Rh5Pd (P4/mmm) | DFT (PBEsol) | bulk resistivity at room temperature: 7.4 micro-ohm cm
PdAg3 (P63/mmc) | DFT (r2SCAN) | bulk resistivity at room temperature: 2.0 micro-ohm cm
TiNbSnC (P3̄m1, #164), on the lattice of TiNbGaC | DFT (PBEsol) | bulk resistivity at room temperature: 14.2 micro-ohm cm
CaY2SnC (P4/mmm) | DFT (PBEsol) (remark: doubtful) | bulk resistivity at room temperature: 48.5 micro-ohm cm
ZrTi3B4 (Pmm2) | DFT (r2SCAN) | bulk resistivity at room temperature: 29.7 micro-ohm cm
Ti₂Ir₂NiCuAl₂ (P4̄m2, #115) | DFT (PBEsol) | bulk resistivity at room temperature: 67.0 micro-ohm cm
Mg₂La₃In (Cmmm, #65) | DFT (r2SCAN) | bulk resistivity at room temperature: 123.3 micro-ohm cm
TiMo₅Sb₂ (P4̄m2, #115), on the lattice of TiV5Sb2 | DFT (PBEsol) | bulk resistivity at room temperature: 14.1 micro-ohm cm